Simulation summary

When BaCeAgSeS2 in Cmcm is calculated with r2SCAN+rVV10, the me*[100] is 0.85 m_0, the effective electron mass in the b direction is 1.6 m_0 and the conduction-band effective mass along c is 1.7 m_0.